DFT results

- CaScSe2 [P4/mmm, #123], at the lattice parameters of CaYSe2: HSE06 hybrid DFT DOS within ~0.2 eV of EF 0.366 states/eV per atom, mean magnitude of the group velocity on the Fermi surface 6.037 10⁵ m/s
- CaScP [P4/nmm, #129]: r2SCAN meta-GGA DOS within ~0.2 eV of EF 0.677 states/eV per atom, intraband plasma frequency ωp (isotropic average) 1.695 eV, bare in-plane plasma frequency ωp,ab 1.707 eV, bare c-axis plasma frequency ωp,c 1.670 eV, direction-averaged resistivity scaling figure of merit (ρ0λ) 37.04 10⁻¹⁶ Ω m², resistivity–mean free path product in the basal plane 33.65 10⁻¹⁶ Ω m²